Calculated properties

Within r²SCAN+rVV10, C7H17NO2Si [P21] is found to have a mean atoms-in-molecules (AIM) charge on N of -1.16 e, a mean atoms-in-molecules (AIM) charge on H of 0.11 e, a mean atoms-in-molecules (AIM) charge on Si of 2.92 e, a mean atoms-in-molecules (AIM) charge on C of -0.15 e and a mean atoms-in-molecules (AIM) charge on O of -1.29 e.
Within r²SCAN, CaNi2Sb [R-3m] is found to have a mean atoms-in-molecules (AIM) charge on Ca of 1.41 e, a mean atoms-in-molecules (AIM) charge on Ni of -0.47 e and a mean atoms-in-molecules (AIM) charge on Sb of -0.46 e.
Within r²SCAN, RhCu2 [Cm] is found to have a mean atoms-in-molecules (AIM) charge on Rh of -0.26 e and a mean atoms-in-molecules (AIM) charge on Cu of 0.13 e.
Y3Rh7Zn2 [R-3m] was studied in r²SCAN, where its mean atoms-in-molecules (AIM) charge on Y equals 1.72 e, its mean atoms-in-molecules (AIM) charge on Rh equals -0.78 e and its mean atoms-in-molecules (AIM) charge on Zn equals 0.15 e.
Within r²SCAN, Lu2Ti2O5Se2 [I4/mmm] is found to have a mean atoms-in-molecules (AIM) charge on Lu of 2.06 e, a mean atoms-in-molecules (AIM) charge on Ti of 2.32 e, a mean atoms-in-molecules (AIM) charge on O of -1.26 e and a mean atoms-in-molecules (AIM) charge on Se of -1.23 e.
Cu3SiO4 [I-42m] was studied in r²SCAN, where its mean atoms-in-molecules (AIM) charge on Cu equals 0.87 e, its mean atoms-in-molecules (AIM) charge on Si equals 3.30 e and its mean atoms-in-molecules (AIM) charge on O equals -1.48 e.
Within r²SCAN+rVV10, Ra2Cu2PaSe5 [C2/m] is found to have a mean atoms-in-molecules (AIM) charge on Ra of 1.48 e, a mean atoms-in-molecules (AIM) charge on Cu of 0.34 e, a mean atoms-in-molecules (AIM) charge on Pa of 2.01 e and a mean atoms-in-molecules (AIM) charge on Se of -1.13 e.
Y2Sc4C3S3 [C2/c] was studied in r²SCAN, where its mean atoms-in-molecules (AIM) charge on Y equals 1.87 e, its mean atoms-in-molecules (AIM) charge on Sc equals 1.78 e, its mean atoms-in-molecules (AIM) charge on C equals -2.21 e and its mean atoms-in-molecules (AIM) charge on S equals -1.41 e.
Within r²SCAN, Zr2ZnB2 [Cmmm] is found to have a mean atoms-in-molecules (AIM) charge on Zr of 1.51 e, a mean atoms-in-molecules (AIM) charge on Zn of -0.83 e and a mean atoms-in-molecules (AIM) charge on B of -1.10 e.
VTe3 [Cmcm] was studied in r²SCAN+rVV10, where its mean atoms-in-molecules (AIM) charge on V equals 1.10 e and its mean atoms-in-molecules (AIM) charge on Te equals -0.37 e.
Sc3In2Te6 [C2/m] was studied in r²SCAN+rVV10, where its mean atoms-in-molecules (AIM) charge on Sc equals 1.67 e, its mean atoms-in-molecules (AIM) charge on In equals 0.67 e and its mean atoms-in-molecules (AIM) charge on Te equals -1.06 e.
Within r²SCAN, Mo2GeC [P63/mmc] is found to have a mean atoms-in-molecules (AIM) charge on Mo of 0.99 e, a mean atoms-in-molecules (AIM) charge on Ge of -0.49 e and a mean atoms-in-molecules (AIM) charge on C of -1.49 e.
BaAl2Te4 [I4/m] was studied in r²SCAN+rVV10, where its mean atoms-in-molecules (AIM) charge on Ba equals 1.53 e, its mean atoms-in-molecules (AIM) charge on Al equals 2.00 e and its mean atoms-in-molecules (AIM) charge on Te equals -1.38 e.
Sr3In2Sn [Cmmm] was studied in r²SCAN, where its mean atoms-in-molecules (AIM) charge on Sr equals 1.29 e, its mean atoms-in-molecules (AIM) charge on In equals -1.11 e and its mean atoms-in-molecules (AIM) charge on Sn equals -1.66 e.
CoCl2·6H2O [C2/m] was studied in r²SCAN+U+rVV10, where its mean atoms-in-molecules (AIM) charge on Co equals 1.42 e, its mean atoms-in-molecules (AIM) charge on O equals -1.25 e, its mean atoms-in-molecules (AIM) charge on H equals 0.63 e and its mean atoms-in-molecules (AIM) charge on Cl equals -0.73 e.
Mg2NiZn2 [C2/c] was studied in r²SCAN, where its mean atoms-in-molecules (AIM) charge on Mg equals 1.55 e, its mean atoms-in-molecules (AIM) charge on Ni equals -1.34 e and its mean atoms-in-molecules (AIM) charge on Zn equals -0.88 e.